When the recoil ejection of SiHBr from the surface of clean Si(100)-p(2×2) buckled-dimer surface after addition of 5.1 HBr per nm² (COM kick to SiHBr along the outward normal, E_recoil = 10.37 eV, 2 Si-Si bonds to slab, group's Si at depth 2.12 Å from topmost atom, A_cell = 1.18 nm², T = 0 K, one run) is calculated with r²SCAN molecular dynamics, the displacement of the most displaced slab atom as the departing SiHBr clears the surface is 0.43 Å.

When the recoil ejection of SiF from the surface of initially bare β-Si3N4(10-10), then modified (added HF: 0.8 per nm²) (single 15.37 eV recoil event, entire SiF fragment knocked perpendicularly away from the surface, initially held by 3 Si–N bonds with its Si atom 1.58 Å lower than the highest atom, lateral cell area 1.32 nm², 0 K) is calculated with r²SCAN molecular dynamics, the displacement of the most displaced slab atom as the departing SiF clears the surface is 0.93 Å.

When the recoil ejection of OH from the surface of hydroxylated monoclinic HfO2(-111), with 2.3 terminal OH, 2.3 bridging OH and 2.3 H2O per nm² (COM kick to OH along the outward normal, E_recoil = 8.088 eV, 1 O-Hf bond to slab, group's O at depth 0.56 Å from topmost atom, A_cell = 1.31 nm², T = 0 K, one run) is calculated with r²SCAN molecular dynamics (remark: the fragment may still share charge with the slab where its flight was stopped), the displacement of the most displaced slab atom as the departing OH clears the surface is 1.58 Å.